{"compound": "rhombohedral MgZn4S4Se", "space_group": "No. 160", "method": "PET-MAD-S 1.6 (machine-learned potential)", "energy of formation [eV/atom]": -1.11}
{"compound": "monoclinic ZrSnS2Se2", "space_group": "No. 10", "system": "2D slab, thickness of 2 layers", "method": "PBE+rVV10L", "work function [eV]": 6.12}
{"compound": "CsLaZnTe3", "space_group": "Cmcm", "system": "neutral La vacancy, 36-atom cell", "method": "GGA-PBE", "remark": "doubtful: the moment doesn't fit the electron count, so bands are partly filled on this k-mesh", "net spin moment of the cell [μB]": 2.013, "largest spin moment on one atom [μB]": 0.213}
{"compound": "tetragonal thallium aluminum fluoride (TlAlF4)", "space_group": "No. 123", "system": "point defect O(F) (1-fold site), 12.5% O substitution", "method": "GGA-PBEsol", "net spin moment of the cell [μB]": 1, "largest spin moment on one atom [μB]": 0.616}